Simulation summary

* CrO9W2 (space group Cmmm, orthorhombic): PET-OMat-S (machine-learned potential) lowest zone-center optical phonon frequency (negative if imaginary) -407.7 cm⁻¹
* FeSiV (space group F-43m, cubic): PET-OMat-S (machine-learned potential) lowest zone-center optical phonon frequency (negative if imaginary) 252.6 cm⁻¹
* GeMg2O6Sn (space group R3, rhombohedral): revPBE+D3(BJ) lowest zone-center optical phonon frequency (negative if imaginary) 170.0 cm⁻¹
* wurtzite cadmium selenide (space group P6_3mc, hexagonal): PW91 lowest zone-center optical phonon frequency (negative if imaginary) 32.77 cm⁻¹
* CoFe4Ni5 (space group P4/mmm, tetragonal): PET-OMat-S (machine-learned potential) lowest zone-center optical phonon frequency (negative if imaginary) 67.57 cm⁻¹
* AsFPt, free-standing 2D crystal: PET-OMat-S (machine-learned potential) lowest zone-center optical phonon frequency (negative if imaginary) 157.9 cm⁻¹
* C3GeSi4 (space group P-43m, cubic): PBE+D3(BJ) lowest zone-center optical phonon frequency (negative if imaginary) 204.2 cm⁻¹
* Mg2STe (space group P3m1, trigonal): r²SCAN lowest zone-center optical phonon frequency (negative if imaginary) 67.60 cm⁻¹